Calculated properties

| crystal | symmetry | method | calculated electronic band gap [eV] |
|---|---|---|---|
| Al2As3Ga4P3 | P1, no. 1 | HSE06@PBE | 2.03 |